{"formula": "Fe2PtNi", "sg": "Cmmm", "case": "-3% uniaxial strain along [001]", "xc": "LAK", "electronic DOS in a window of about ±0.2 eV centered on the Fermi energy [states/eV per atom]": 0.552, "average vF [10⁵ m/s]": 5.213, "spin polarisation near the Fermi level [%]": -52.57, "maximum site-projected spin moment [μ_B]": 3.118}